[HSE06] K2CaI4 (I4/mmm, tetragonal): formation energy = -1.70 eV per atom
[LDA] Nb2NiSb (P21/m): density of states within about 0.2 eV of the Fermi level = 0.794 states/eV per atom
[PBEsol] Nb4CdGaC2 (P-6m2, hexagonal), in the Nb4InGaC2 lattice: reflectance at 589 nm = 43.31 %, refractive index at 589 nm = 3.351, extinction coefficient at 589 nm = 2.171, refractive index at 193 nm = 1.941, extinction coefficient at 193 nm = 2.420
[rMS-RPBEl] V4CrCo3 (P4/mmm, tetragonal): magnetic moment = 0.63 μB per atom